Formula, System, Functional, Remark, Arrhenius activation energy of molecular desorption (250 °C) [eV], Log10 of the rate constant of molecular desorption in s⁻¹ (150 °C), Log10 of the rate constant of molecular desorption in s⁻¹ (250 °C), Log10 of the rate constant of molecular desorption in s⁻¹ (350 °C), Log10 of the rate constant of molecular desorption in s⁻¹ (450 °C)
"amorphous WO3 with an OH density of 4.1 nm⁻², as a model of native W oxide", "H2O adsorbed on a full inhibitor layer of acetic acid (bound by AcOH + OH* → C2H3O2* + H2O; 3.4 per nm²), in-plane cell area 1.46 nm²", transition-state theory on rev-vdW-DF2//r2SCAN+rVV10, r2SCAN+rVV10 missed its lab check on layers' densities and losses; one patch of a glass that a learned potential made, 0.71, 8.3, 9.9, 11.0, 11.8